r²SCAN+rVV10 run on amorphous SiO2 of ordinary density, built by bond switching, one CH4 molecule, at one cell's lowest site, centred 3.2 Å from the nearest atom of the undisturbed glass, closest contact H to O 2.65 Å, at rest (remark: the glass is a bond-switching model) finished: maximum guest harmonic frequency in the frozen-host approximation = 3140 cm^-1, 2nd highest guest harmonic frequency in the frozen-host approximation = 3130 cm^-1, 3rd largest harmonic wavenumber of the guest species with the host immobilized = 3120 cm^-1, ω_harm of the guest (4th highest mode, fixed host) = 3010 cm^-1, ω_harm of the guest (5th highest mode, fixed host) = 1540 cm^-1, ω_harm of the guest (6th highest mode, fixed host) = 1540 cm^-1